Computed values

According to HISS, the O-site N dopant in low-density a-InGaZnO4 (5.24 g/cc) (O site, first coordination shell in the undefected structure: 2 Ga (1.84, 1.84 Å) + 1 Zn (2.04 Å)) (remark: a learned potential made the glass; not checked against measurements, and a related check on crystals missed; a single hole may be bound too weakly; one site in one model) has an effective correlation energy U of 1.07 eV.